Calculated properties

Task: estimate the HSE06 on r2SCAN geometries result for an O atom (bonded to 1 In, 1 Ga and 1 Zn; 3.30 Å from the defect) at an O vacancy holding one H (charge -1; as H on metal; the missing O was bonded to 3 In; nearest metals In at 2.0 Å, In at 2.2 Å, In at 2.3 Å, Ga at 3.2 Å and Zn at 3.6 Å) in amorphous InGaZnO4 of low density (4.75 g/cm³) (remark: such values missed their lab check; a learned potential made the glass; it may ionize in a larger cell; metals trap two of the electrons, and in HSE06 such forms are almost never as stable as charge +1).
Answer: quadrupole coupling C_Q of ¹⁷O 4.08 MHz